crystal & space group & system & theory & remark & result \\
\hline
In2Ga2P3As & - & (11-20) film, about 10 Å thick (on the ordered crystal's own axes) & HSE & - & calculated direct gap E$_{g}$,dir 2.011 eV \\
Sr$_{2}$MgZnBi$_{4}$ & I$\bar{4}$m2, No. 119 & (100) surface, slab thickness = 4.5 Å & r2SCAN+SOC & doubtful: it includes the strain energy of another functional's geometry & surface formation energy 0.4 J m⁻² \\
CaAl$_{2}$O$_{4}$ & P2$_{1}$/m, No. 11 & point defect Ti$_{\mathrm{Ca}}$, 1 of 4 replaced & r2SCAN+D3(BJ)-ATM & doubtful & calculated maximum bandgap in the neighbourhood of the Fermi energy 3.369 eV \\
CdSnAsSb & Cc, No. 9 & (010) surface, slab thickness = 13.4 Å & r2SCAN+D3(BJ)-ATM & - & surface formation energy 0.6 J m⁻² \\